Q: What does r²SCAN shifted to the HSE06 gap give for BaCr$_{2}$S$_{4}$ in Pmmn, #59?
A: The refractive index at long wavelengths is 2.59, the electronic permittivity is 6.72, the refractive index at 589 nm is 2.91, the birefringence at long wavelengths is 0.139, the birefringence at 589 nm is 0.238 and the onset of direct absorption at 1 per μm is 2.53 eV.

Q: What does r2SCAN give for ZrFe$_{4}$B$_{2}$ in P4$_{2}$/mnm, #136?
A: The states at the Fermi level per eV per atom of its element (Zr 4d) is 0.57, the states at the Fermi level per eV per atom of its element (Fe 3d) is 0.58 and the states at the Fermi level per eV per atom of its element (B 2p) is 0.25.

Task: estimate the r2SCAN result for Zr$_{5}$MnSb$_{3}$ in P-62m, #189.
Answer: mean Bader basin volume (Zr) 16.8 Å³, mean Bader basin volume (Mn) 18.7 Å³ and mean Bader basin volume (Sb) 29.3 Å³

Task: estimate the r²SCAN+U result for Cs2FeO4 in Pnma.
Answer: magnetic moment 0.29 μB/atom